Simulation summary

Hf3ZrO8 [I-42m] | MACE-MPA-0 (machine-learned potential) | volume per atom 11.4 Å3/atom
BiCa2O6Sn [R3], neutral interstitial hydrogen (H_i), 30-atom cell, from the pure elements | AM05 (remark: doubtful: it includes the strain energy of another functional's geometry) | defect formation enthalpy ΔHf 1.18 eV
MgRu2Sn2 [P4/mbm] | r2SCAN+SOC (remark: doubtful: it includes the strain energy of another functional's geometry) | formation enthalpy -0.14 eV per atom
GeSc5Te4 [I4/m], (110)-oriented surface, 12.9 Å film | r2SCAN+SOC | vacuum work function 3.25 eV
IrNi5 [Cm], (010)-oriented surface, 3.8 Å film | HSE | near-Fermi-level density of states (DOS, window half-width ≈ 0.2 eV) 0.170 states/eV per atom | spin polarisation in the vicinity of the Fermi level -8.11 % | largest atomic spin magnetic moment 1.244 Bohr magnetons
MgGa [P-1], Sn substituting for Ga, 1 in 16 | HSE | near-Fermi-level density of states (DOS, window half-width ≈ 0.4 eV) 0.253 states/eV per atom
MoNb [P4/nmm], (100)-oriented surface, 4.5 Å film | HSEsol (remark: doubtful: it includes the strain energy of another functional's geometry) | surface energy per unit area 2.96 J m⁻²
CeRuAsO [P4/nmm] | r²SCAN | net magnetization 0.18 μB per atom
Ir3MgY3Zn2 [Amm2], (010)-oriented surface, 18.3 Å film | SG4 (remark: doubtful: it includes the strain energy of another functional's geometry) | surface energy per unit area 1.59 J m⁻²
Cl8F4KRb3 [I4/mmm] | LDA | electron effective mass 0.57 m0
Au2Nb3 [I4/mmm], ruthenium-for-gold substitution (RuAu), 1 in 10 | r2SCAN+rVV10 | near-Fermi-level density of states (DOS, window half-width ≈ 0.4 eV) 0.666 states/eV per atom
Br3CsMg [P63/mmc], (10-10)-oriented surface, 13.1 Å film | GGA-PBEsol | ionization potential (IP) 5.81 eV
Ag3BrI2 [Imm2], (010)-oriented surface, 20.2 Å film | r2SCAN+SOC | theoretical minimum direct band gap 1.759 eV
Al3As5B2 [Cm], neutral arsenic vacancy (VAs) (next to 1 B), 30-atom cell | r2SCAN0 (remark: doubtful: the run may have ended in a false, metastable or unconverged electronic or spin state) | theoretical widest gap in the density of states around EF 0.290 eV | theoretical highest occupied to lowest unoccupied eigenvalue gap 0.000 eV | largest atomic spin magnetic moment 0.185 Bohr magnetons
ordered Mo0.75W0.25Se2 [Imm2] | rVV10 | formation enthalpy -0.56 eV per atom
ordered Al0.25Ga0.75O [C2] | r²SCAN | electron effective mass 0.34 m0